diamond (100)/Co2B interface
functional: r²SCAN
γ_int: 4.18 J/m^2